{"formula": "CoTeO3", "sg": "Pbca", "case": "(201) surface", "xc": "r2SCAN", "surface energy [J/m^2]": 0.48}
{"formula": "MgCoGe", "sg": "P4/nmm", "xc": "r2SCAN+rVV10", "volume [Å³ per atom]": 15.0}